DFT results

crystal	theory	remark	E_segr vs the same defect in bulk NiSi (<0 = bound) [eV]
diffusion of the pair of substitutional Al and a vacancy on Ni sites along the (110) twin boundary in MnP-type NiSi	RPBE	not checked against measurements	-0.92